Meep, on r²SCAN+rVV10 gives In1 Sb2 Te1 (space group No. 123) a wire-grid ER (248 nm) of 13.9 dB and a transmittance of the wire-grid polarizer at 248 nm of 40 %.
HSE06 gives Na1 O8 Ta3 (space group No. 14) a high-frequency relative permittivity of 4.22, a wavenumber of the lowest optical phonon at the Γ point of 45 cm-1 and a highest phonon frequency at Γ with the non-analytical term correction of 946 cm-1.
r²SCAN+rVV10 gives I3 O1 Sc2(2 0 -1) (space group No. 12) a surface formation energy of 0.1 J/m².
r²SCAN gives Cu2 Li1 Si1(1 1 0) (space group No. 225) a work function of 4.1 eV.
r²SCAN predicts that Sr3CdO4 (space group Pm-3m) has an ε∞ (r2SCAN) of 4.41.
r²SCAN predicts that La4 O1 Zn2 (space group No. 139) has a shear modulus μ of 22 GPa and an E-modulus of 60 GPa.
derived from AMSET without the carriers' screening of phonons (r²SCAN's bands fitted to HSE06's, with spin-orbit coupling), and from the phonons' Boltzmann equation (r²SCAN) gives Al2 Cu2 S3 Te1 (space group No. 5) a dimensionless figure of merit at 600 K, optimized over hole concentration, with the phonon thermal conductivity scaled from 300 K of 0.298.
AMSET without the carriers' screening of phonons (r²SCAN's bands fitted to HSE06's, with spin-orbit coupling) gives SrCuScTe3 (space group Cmcm) an AMSET-calculated hole mobility μh at 600 K of 30 cm² V⁻¹ s⁻¹, a maximum p-type power factor at 600 K from AMSET of 8.0 μW/(cm K²), a Seebeck coefficient calculated with AMSET at 600 K and a hole concentration of 10¹⁹ cm⁻³ of 271 uV/K, a ZT_max (p-type, T = 600 K, κph assumed) of 0.25, a hole mobility μh at 600 K along the second-highest-mobility axis (AMSET) of 33 cm² V⁻¹ s⁻¹ and a Fröhlich scattering rate for holes in the pristine material at 600 K of 149.8 per ps.
strained cells' levels (r²SCAN, without spin-orbit coupling) predicts that Al1 Ga1 Sb2 (space group No. 160) has a deformation potential constant E1 for electrons of 5.2 eV.
r²SCAN gives In1 Mg3 (space group No. 194) an average volume per atom of 22 Å^3/atom.
r²SCAN gives Hg1 Mg1 Se2 (space group No. 122) an average volume per atom of 28 Å^3/atom.
r²SCAN gives Cd1 Mg1 P4 Sn2(1 0 0) (space group No. 82) an ionization potential of 5.2 eV.
Boltzmann equation in r²SCAN+rVV10 gives Ag1 In2 P1 Se2 (space group No. 119) a ratio of largest to smallest principal lattice thermal conductivity at 300 K from the phonon Boltzmann equation at the r²SCAN level of 2.71, a 300 K lattice thermal conductivity (LTC) in the lowest-κ direction from r2SCAN Boltzmann transport calculations of 0.57 W/m·K, a mean relative phonon linewidth at 300 K (dispersion-corrected r2SCAN) of 4.9 % and a mean κ_lat at T = 300 K obtained by solving the phonon Boltzmann equation with r2SCAN force constants of 1.21 W/m·K.
r²SCAN+rVV10 gives Ba8 H1 Rh2(1 0 0) (space group No. 12) a surface formation energy of 0.3 J/m².
r²SCAN predicts that Au1 Mg2 O6 Ta1 (space group No. 11) has a magnetization M of 0.0 μB per atom.
HSE06 gives Ba7W4O19 (space group C2/m) a formation energy per atom of -2.7 eV per atom.
r²SCAN predicts that Ga1 O6 Si2 Tl1 (space group No. 88) has a magnetization M of 0.0 μB per atom.
r²SCAN gives Rb1 Tb1 Te2(10-14) (space group No. 166) (remark: 4f levels left out) an ionization potential of 4.6 eV.
r²SCAN predicts that Ga1 O3 Sc1(01-12) (space group No. 148) has a surface formation energy of 1.3 J/m².
perturbation theory (r²SCAN) predicts that Mg4 Se5 Zn1 (space group No. 82) (temperature: 600, bands: hse06, carriers: electrons, doping: 19) has a high-frequency dielectric constant used as input to AMSET of 4.6.
r²SCAN predicts that the (10-10) surface of LuMn6AlGe5 (space group P6mm) has a surface formation energy of 1.4 J/m².
r²SCAN predicts that GdNiAl (space group P-62m) has a calculated bandgap energy of 0.0 eV.
r²SCAN predicts that the (103) surface of ScCo2Si2 (space group I4/mmm) (no spin) has a work function of 4.5 eV.
r²SCAN+rVV10 predicts that Sr3SiO (space group Pnma) has a DOS effective mass of electrons mde of 0.27 m_e, a DOS effective mass md* for holes of 0.46 m_e, a minimum energy separation to the next conduction band for states near the CBM of 0.01 eV, a m*e along the lightest axis of 0.13 m_e, an effective electron mass mn* in the direction of largest mass of 0.41 m_e and an energy separation between the CBM and the opposite-spin conduction band edge of 0.00 eV.
r²SCAN predicts that Ir3 Ni1 Si2(0 0 1) (space group No. 11) (no spin) has a surface formation energy of 2.2 J/m².
strained cells' stresses (r²SCAN+rVV10) predicts that Ag1 In1 Te3 Zn1 (space group No. 20) (temperature: 600, bands: hse06, carriers: electrons, doping: 19) has a longitudinal modulus used as AMSET input of 69 GPa.
r²SCAN gives F4 Li2 Zn1(1 1 0) (space group No. 74) a surface formation energy of 0.5 J/m².
Boltzmann equation in r²SCAN gives orthorhombic bismuth tantalate a proportion of κL due to wave-like phonon tunnelling at 300 K (Boltzmann equation, r2SCAN) of 16.76 %, a ratio of largest to smallest principal lattice thermal conductivity at 300 K from the phonon Boltzmann equation at the r²SCAN level of 1.34, a 300 K lattice thermal conductivity (LTC) in the lowest-κ direction from r2SCAN Boltzmann transport calculations of 3.14 W/m·K, an average frequency-normalised phonon linewidth at 300 K (Boltzmann transport, r2SCAN) of 2.78 % and an average lattice thermal conductivity at 300 K (r2SCAN) of 3.5 W/m·K.
r²SCAN gives Er1 Ni6 Si4 (space group No. 187) a bulk modulus B0 of 189 GPa.
r²SCAN gives B2 Ni1 W2 (space group No. 71) a formation energy per atom of -0.5 eV per atom.
r²SCAN gives K1 O1 Rb6 (space group No. 15) a formation energy per atom of -0.4 eV per atom.
HSE06, on the structure from r²SCAN gives cadmium metaarsenate (space group No. 162) a HSE06 electronic dielectric constant of 3.61.